Simulation summary

Y12Ni5Pd2 (space group Imm2)
functional: DFT-r2SCAN
formation energy: -0.36 eV/atom

Hf$_5$V$_2$O$_{13}$ (space group C2/m, #12)
functional: DFT-PBE
formation energy: -3.06 eV/atom